Computed values

r2SCAN+D3(BJ) run on MgZn₅O₆ [#156] (remark: doubtful: it includes the strain energy of another functional's geometry) finished: energy of formation = -1.85 eV per atom
PBEsol run on LaSc₂In [#123] finished: volume = 25.0 Å³ per atom
r2SCAN+rVV10 run on Hf₂TaVS₄Se₄ [#12] finished: density of states within about 0.4 eV of the Fermi level = 0.243 states/eV per atom, spin polarisation near the Fermi level = 71.92 %, largest spin moment on one atom = 1.796 μB
r2SCAN run on MgCu2SiSeTe3 [Cm], +1.5% biaxial strain in the (001) plane finished: volume = 26.5 Å³ per atom
r2SCAN run on BSb (boron antimonide) [#166] finished: volume = 18.6 Å³ per atom
PBEsol run on BaZnOTe [#63] finished: calculated smallest direct gap = 1.447 eV
PBEsol run on InAl5P3Bi3 [P3m1] (remark: without LO-TO splitting) finished: top optical phonon = 412 cm⁻¹
PBEsol run on In5GaAs2Sb4 [C2], +4.5% biaxial strain in the (001) plane finished: volume = 32.8 Å³ per atom
r2SCAN run on ZrTe₂ (zirconium ditelluride) [#11] finished: density = 6.445 g/cm³, mean distance to the nearest neighbour = 2.943 Å, lattice constant a = 5.838 Å, lattice constant b = 4.229 Å, lattice constant c = 7.598 Å, β of the conventional cell = 107.9 ° [lab value: ZrTe2 (P-3m1): density 6.38 g/cm³]
r2SCAN run on MgSc₂In [#225] finished: density of states within about 0.2 eV of the Fermi level = 0.777 states/eV per atom, mean Fermi velocity = 2.714 10⁵ m/s, Drude plasma energy (mean over directions) = 2.904 eV, resistivity times mean free path, ρλ (mean over directions) = 18.88 10⁻¹⁶ Ω m²
SevenNet-0 (machine-learned potential) run on Ca₂Rh [#139] (remark: doubtful: it relaxed to a cell whose proportions differ from the given one's by over 8%; without LO-TO splitting) finished: top optical phonon = 221 cm⁻¹
PBEsol run on MgPb₄Se₅ [#71] finished: volume = 26.9 Å³ per atom
PBEsol run on In₃B₂NAs₄ [#160] finished: energy of formation = 0.24 eV per atom
PET-MAD-S 1.6 (machine-learned potential) run on TlPN₂ [#227] finished: bulk modulus = 199 GPa
r2SCAN run on HgTe (mercury telluride) [#216] (remark: doubtful: two programs disagree under PBEsol) finished: mean linear thermal expansion coefficient at 300 K = 6.869 10⁻⁶/K [lab value: linear thermal expansion coefficient 4 10⁻⁶/K]
PBEsol run on Zr3N2 [R3m] finished: lowest optical phonon at the zone centre (negative if imaginary) = 84.87 cm⁻¹